First-principles data

We ran DFT-r2SCAN on SnNb$_{2}$O$_{6}$ (C2/c) and found that its Sn s character of the valence band edge is 43 %.